{"formula": "Gd2(C3H2O6)3·6H2O", "sg": "R32", "xc": "r2SCAN+rVV10", "B/G": 2.40, "longitudinal wave speed cL [km/s]": 5.04, "transverse elastic wave velocity vt [km/s]": 2.61, "mean sound speed [km/s]": 2.92, "ΘD [K]": 400, "minimum lattice thermal conductivity [W/m·K]": 1.2}
{"formula": "La6AsP2Se3", "sg": "C2/m", "xc": "r2SCAN+rVV10", "remark": "metallic, and in good metals electrons carry most of the heat", "B/G": 1.76, "longitudinal wave speed cL [km/s]": 4.73, "transverse elastic wave velocity vt [km/s]": 2.69, "mean sound speed [km/s]": 2.99, "ΘD [K]": 292, "minimum lattice thermal conductivity [W/m·K]": 0.61}
{"formula": "Hf3N2", "sg": "R-3c", "xc": "r2SCAN meta-GGA", "remark": "metallic, and in good metals electrons carry most of the heat", "B/G": 1.62, "longitudinal wave speed cL [km/s]": 5.49, "transverse elastic wave velocity vt [km/s]": 3.19, "mean sound speed [km/s]": 3.54, "ΘD [K]": 440, "minimum lattice thermal conductivity [W/m·K]": 1.1}
{"formula": "IrCo", "sg": "Pmma", "xc": "r2SCAN meta-GGA", "remark": "metallic, and in good metals electrons carry most of the heat", "B/G": 2.21, "longitudinal wave speed cL [km/s]": 5.16, "transverse elastic wave velocity vt [km/s]": 2.74, "mean sound speed [km/s]": 3.06, "ΘD [K]": 392, "minimum lattice thermal conductivity [W/m·K]": 1.1}
{"formula": "Zr4InC2Bi", "sg": "P-6m2", "xc": "r2SCAN meta-GGA", "remark": "metallic, and in good metals electrons carry most of the heat", "B/G": 1.62, "longitudinal wave speed cL [km/s]": 5.38, "transverse elastic wave velocity vt [km/s]": 3.13, "mean sound speed [km/s]": 3.47, "ΘD [K]": 390, "minimum lattice thermal conductivity [W/m·K]": 0.92}
{"formula": "elpasolite LuNaCs2F6", "xc": "r2SCAN meta-GGA", "B/G": 1.82, "longitudinal wave speed cL [km/s]": 3.57, "transverse elastic wave velocity vt [km/s]": 2.01, "mean sound speed [km/s]": 2.24, "ΘD [K]": 254, "minimum lattice thermal conductivity [W/m·K]": 0.61}
{"formula": "MnGeO4", "sg": "Cmmm", "xc": "r2SCAN+U", "B/G": 1.80, "longitudinal wave speed cL [km/s]": 8.75, "transverse elastic wave velocity vt [km/s]": 4.94, "mean sound speed [km/s]": 5.49, "ΘD [K]": 777, "minimum lattice thermal conductivity [W/m·K]": 2.3}
{"formula": "Mo3V3Ti", "sg": "P-1", "xc": "r2SCAN meta-GGA", "remark": "metallic, and in good metals electrons carry most of the heat", "B/G": 3.12, "longitudinal wave speed cL [km/s]": 5.90, "transverse elastic wave velocity vt [km/s]": 2.80, "mean sound speed [km/s]": 3.15, "ΘD [K]": 382, "minimum lattice thermal conductivity [W/m·K]": 1.1}
{"formula": "YOF (yttrium oxide fluoride)", "sg": "P21/c", "xc": "r2SCAN meta-GGA", "B/G": 2.26, "longitudinal wave speed cL [km/s]": 6.50, "transverse elastic wave velocity vt [km/s]": 3.43, "mean sound speed [km/s]": 3.84, "ΘD [K]": 472, "minimum lattice thermal conductivity [W/m·K]": 1.3}
{"formula": "Al2AgPdLa", "sg": "P4/nmm", "xc": "r2SCAN meta-GGA", "remark": "metallic, and in good metals electrons carry most of the heat", "B/G": 3.09, "longitudinal wave speed cL [km/s]": 4.41, "transverse elastic wave velocity vt [km/s]": 2.10, "mean sound speed [km/s]": 2.36, "ΘD [K]": 256, "minimum lattice thermal conductivity [W/m·K]": 0.64}
{"formula": "wesselsite (strontium copper tetrasilicate)", "xc": "r2SCAN meta-GGA", "B/G": 2.61, "longitudinal wave speed cL [km/s]": 6.82, "transverse elastic wave velocity vt [km/s]": 3.43, "mean sound speed [km/s]": 3.85, "ΘD [K]": 484, "minimum lattice thermal conductivity [W/m·K]": 1.4}
{"formula": "Ag3F4", "sg": "I-42d", "xc": "r2SCAN meta-GGA", "B/G": 4.53, "longitudinal wave speed cL [km/s]": 3.29, "transverse elastic wave velocity vt [km/s]": 1.36, "mean sound speed [km/s]": 1.54, "ΘD [K]": 192, "minimum lattice thermal conductivity [W/m·K]": 0.59}